Crystal & Space group & Theory & Remark & Highest zone-center phonon frequency [cm⁻¹] \\
\hline
Al$_{9}$WTa$_{2}$ & Fmmm & MACE-MPA-0 (machine-learned potential) & without LO-TO splitting & 384 \\